Calculated properties

formula  case  method  remark  ZPE(TS) − ZPE(adsorbed state) [eV]  ZPE(TS) − ZPE(separated reactants) [eV]
Si(111) whose top-layer Si atoms each carry one H  etch step (*Si)3SiH + H2O(g) + NH3(g) → (*Si)3Si(OH) + H2(g) + NH3(g) (H2O replacing H, with NH3 as the proton's relay), lateral cell area of 1.15 nm²  r2SCAN+rVV10  the saddle covers only part of the step  -0.04  0.11